DFT results

compound & symmetry & functional & remark & result \\
\hline
BaPd(010)/BiCuS2(001) stack & - & r²SCAN+rVV10 with HSE06 band edges & this method failed a lab check: a barrier's change between two metals on one substrate & n-type Schottky barrier 0.08 eV \\
Sc2Ti3Co2 intermetallic & C2/m, No. 12 & r²SCAN+SOC & - & m_L(Sc) with the spin axis along [0.71 0 1] 0.002 μB; m_L(Co) with the spin axis along [0.71 0 1] 0.033 μB; m_orb(Sc) for M ∥ b -0.001 μB; m_orb(Co) for M ∥ b 0.024 μB \\